formula; space group; system; functional; remark; substitution energy [eV]
Pb₂STe; R-3m; P dopant on a Te site, 1 of 7 replaced; DFT (PBEsol); -; 1.59
Ge₃Si; P3m1; Sn dopant on a Ge site (site 5 of 9), 1 of 27 replaced; r2SCAN meta-GGA; -; 0.35
CdInAlO4; R3m; Ge substituting for Al, 1 in 4; DFT (PBE); -; 3.78
Ge₃N₄; I-43d; S dopant on a N site, 1 of 16 replaced; PBE+D3(BJ); doubtful: it includes the strain energy of another functional's geometry; 2.50
Ti6CN5; P-1; F substituting for N (site 1 of 3), 1 in 10; r²SCAN+SOC; doubtful: it includes the strain energy of another functional's geometry; -0.22
8H-ZnS; P6₃mc; Sb dopant on a S site (site 4 of 4), 1 of 24 replaced; DFT (PBE); doubtful: it includes the strain energy of another functional's geometry; 3.37
MnPTe3; -; Si substituting for P in a sheet, 1 in 6; MACE-MPA-0 (machine-learned potential); -; -0.79
AlInGa2S6; R3; Zn substituting for Ga (site 1 of 2), 1 in 6; PET-OMat-S (machine-learned potential); -; 0.41
ZrTiO₄; I-4m2; Sc dopant on a Ti site, -1% (001) epitaxial strain, dopant fraction 1/5; DFT-LDA; -; 1.47
InTe; -; Sb dopant on a Te site in a sheet, 1 of 18 replaced; PET-OMat-S+D3(BJ) (machine-learned potential); -; 1.15
Ge₅SiN₈; I-4; Sb dopant on a Ge site (site 1 of 2), 1 of 10 replaced; WC; doubtful: it includes the strain energy of another functional's geometry; 3.11
W2MoSi6; C2/m; Al substituting for Si (next to 3 Mo, 5 Si and 2 W), 1 in 18; DFT (PBE); -; 0.10
SnSi₄Ge₅; Cm; Bi dopant on a Si site (site 4 of 4), 1 of 12 replaced; r2SCAN meta-GGA; -; 1.36
Sn2SiGe3; P3m1; In substituting for Sn (next to 3 Ge and 1 Si), 1 in 8; PET-OMat-S (machine-learned potential); -; 0.35
theta-CuGa2; P4/mmm; Fe substituting for Cu, 1 in 8; DFT-LDA; -; -0.33
Bi₃SbTe₆; -; Se dopant on a Te site (site 3 of 6) in a sheet, 1 of 12 replaced; MACE-MPA-0 (machine-learned potential); -; -0.23
Ti₂HfCN₂; P-3m1; Zr dopant on a Ti site, 1 of 8 replaced; MACE-MPA-0 (machine-learned potential); -; 0.34
Hf₆O; P-31c; C dopant on an O site, 1 of 6 replaced; r²SCAN+rVV10; doubtful: it includes the strain energy of another functional's geometry; 4.02
InGaSe₂; P-6m2; Cd dopant on a Ga site, 1 of 8 replaced; PBE+D3(BJ); -; 0.76
HfNbS₄; P-3m1; Ta dopant on a Hf site, 1 of 4 replaced; r²SCAN+D3(BJ); -; 1.97
WMoTe₄; P-6m2; Nb dopant on a Mo site, 1 of 4 replaced; DFT (PBE); doubtful: it includes the strain energy of another functional's geometry; -0.65
GeSnO₄; Cmmm; Bi dopant on a Ge site, 1 of 4 replaced; PW91; doubtful: it includes the strain energy of another functional's geometry; 2.38
PbSnSeTe; R3m; Bi dopant on a Sn site, 1 of 7 replaced; PET-OMAD-S (machine-learned potential); -; 0.37
Mg₁₆ScAl₁₂; I-43m; Ag dopant on a Mg site (16-fold site), 1 of 16 replaced; DFT-LDA; doubtful: it includes the strain energy of another functional's geometry; -0.06
As₂S₃; C2/m; Si dopant on an As site (6-fold site), 1 of 12 replaced; r²SCAN+D3(BJ); doubtful; -0.76
Ti₃WSi₈; Pm; Sn dopant on a Si site (next to 4 Si and 4 Ti), 1 of 32 replaced; DFT (PBE); -; 1.45
ZrTiS3Se; P3m1; As substituting for Se, 1 in 4; SevenNet-l3i5 (machine-learned potential); doubtful: it includes the strain energy of another functional's geometry; 1.49
Li₇Sn₂; Cmmm; In dopant on a Sn site (next to 14 Li), 1 of 8 replaced; r2SCAN meta-GGA; -; 0.85
ScGa2AlN4; P-42m; Cd substituting for Al, 1 in 4; PW91; doubtful: it includes the strain energy of another functional's geometry; 5.30
MoSiC₂; P6₃mc; P dopant on a C site (next to 3 Mo and 1 Si), 1 of 16 replaced; r2SCAN meta-GGA; -; -1.03
Cd₃S₂Se; Cm; P dopant on a Se site (site 1 of 2), 1 of 6 replaced; DFT (PBEsol); -; 2.10
Hf₅VC₂N₄; Cm; Ti dopant on a Hf site (site 3 of 5), 1 of 15 replaced; DFT (PBEsol); doubtful; 0.19